## cubic MoGe [P2_13]
DFT (LDA) results
average DOS within approximately ±0.2 eV of the Fermi level: 0.759 states/eV per atom